* Mg2Rh2Ga3 (No. 12): r2SCAN meta-GGA average of the 10 shortest interatomic distances from the Rh site 2.683 Å